First-principles data

Within r2SCAN meta-GGA, rock-salt TiN (space group Fm-3m) is found to have a r2SCAN heat capacity per unit volume at 298 K in the harmonic approximation of 3.21 MJ/(m³·K).